Within LAK, Ag substituting for Pb in beta-LiPb in Pm-3m (1 in 16) (remark: doubtful: it includes the strain energy of another functional's geometry) is found to have a substitution energy of 0.28 eV.
A (001) film of LaRhAl2 (about 11 Å thick (on the ordered crystal's own axes), with Sn for the outermost Al) was studied in r2SCAN, where its work function equals 4.20 eV.
Within r2SCAN, a nanosheet of TiHf2Se2Te4 is found to have a lattice constant a of 3.856 angstrom, a unit cell dimension b of 20.05 angstrom and a geometric thickness (center to center of the outermost atoms) of 3.620 angstrom.
A neutral Zr vacancy in ZrCo4P2 in P42/mnm (28-atom cell, from the pure elements) was studied in PBEsol, where its energy of formation equals 3.93 eV.